When a surface Cu atom (bonded to 9 Cu, and to Ga of the adsorbate; level with the adsorbate-free surface's top heavy atom; one of 3 alike) beside reacted GaCl3 (split into ClGa (on Cu) and 2 × Cl (on Cu)) on bare Cu(111) (coverage 1.14 per nm²) is calculated with PBEsol ΔSCF on r2SCAN+rVV10 geometries (remark: its lab check passed, but had no case like this; other products may be lower), the Cu 2p3/2 binding energy (referenced to the Fermi level, calibrated to one measured line) is 932.96 eV and the Cu 2p3/2 chemical shift referenced to the substrate's own Cu 2p3/2 line is 0.15 eV.